Compound	Symmetry	System	Method	Remark	Result
monoclinic hafnia	-	substitutional Sn on the Hf site, spin-polarized, total moment 0 μB at charge state 0 and 1 μB at charge state -1	HISS + one-dimensional multiphonon theory with HSE06 coupling	one charge is never the lowest (negative U); from an extrapolated curve; near or past the s-wave limit, so it only shows fast capture; such values missed their lab check badly, and real capture can be far faster	direct nonradiative multiphonon electron capture cross section at T = 300 K, initial charge state 0 4.4e-14 cm²
gallium nitride	-	Ga on the N site, spin-polarized, total moment 2 μB at charge state +2 and 3 μB at charge state +1	DD-r²SCAN + one-dimensional multiphonon theory with HSE06 coupling	the carrier changes its orbital on the way; other routes probably dominate; depends on where the coupling is taken; such values missed their lab check badly, and real capture can be far faster	direct nonradiative multiphonon electron capture cross section at T = 300 K, initial charge state +2 3.3e-22 cm²
β-silicon nitride	-	substitutional C on the N site, N site type: 3 × Si at mean 1.73 Å, spin polarization 0 μB at q = +1 and 1 μB at q = 0	HSE06 + one-dimensional multiphonon theory	one vibration describes it poorly; other routes probably dominate; depends on where the coupling is taken; such values missed their lab check badly, and real capture can be far faster	direct nonradiative multiphonon electron capture cross section at T = 300 K, initial charge state +1 2.8e-15 cm²; direct nonradiative multiphonon electron capture cross section at T = 150 K, initial charge state +1 4.6e-15 cm²; direct nonradiative multiphonon electron capture cross section at T = 450 K, initial charge state +1 2.6e-15 cm²; electron capture coefficient C<sub>n</sub> at 300 K by direct multiphonon capture, initial charge state +1 3.8e-08 cm³/s; thermal activation energy of σ<sub>n</sub> near 300 K, electron capture at q = +1 -0.01 eV
4H-silicon carbide	P6<sub>3</sub>mc	substitutional Ag on the Si site, at the h site of Si, total magnetic moment 1 μ_B for q = -2 and 0 μ_B for q = -3, metastable configuration for q = -3	r²SCAN + one-dimensional multiphonon theory with HSE06 coupling	such values missed their lab check badly, and real capture can be far faster	direct nonradiative multiphonon electron capture cross section at T = 300 K, initial charge state -2 1.5e-19 cm²